Compound & Symmetry & System & Theory & Remark & Seebeck coefficient S at T = 600 K and doping concentration 1e+18 cm⁻³ [μV K⁻¹] & Seebeck coefficient S at T = 600 K and doping concentration 1e+19 cm⁻³ [μV K⁻¹] & Seebeck coefficient S at T = 600 K and doping concentration 1e+20 cm⁻³ [μV K⁻¹] & Seebeck coefficient S at T = 600 K and doping concentration 1e+21 cm⁻³ [μV K⁻¹] \\
\hline
trigonal AlAsO4 & P3121, no. 152 & hole carriers & r2SCAN+SOC & The holes are so heavy that they may hop rather than move in bands, which the calculation assumes & 859 & 661 & 462 & 265 \\
hexagonal KZn(CO3)F & P-6c2, no. 188 & hole carriers & r2SCAN+SOC & - & 792 & 593 & 396 & 204 \\